Calculated properties

Within r2SCAN, an H atom (neighbours Zn at 1.75 Å (which has 2 O), In at 1.90 Å (3 O); nearest O at 2.53 and 2.93 Å) at an O vacancy holding one H (charge 0; as H on metal; the missing O was bonded to 2 In, 1 Ga and 1 Zn; nearest metals Zn at 1.7 Å, Ga at 1.9 Å, In at 2.3 Å, In at 2.6 Å and In at 3.9 Å) in reduced-density amorphous InGaZnO$_4$ (ρ = 5.24 g cm⁻³) (remark: not checked against measurements; a learned potential made the glass; this form is never the stable one in HSE06) is found to have an isotropic ¹H hyperfine coupling of 127 MHz, a principal ¹H hyperfine value (smallest in size) of 121 MHz, a principal ¹H hyperfine value (middle in size) of 121 MHz and a principal ¹H hyperfine value (largest in size) of 140 MHz.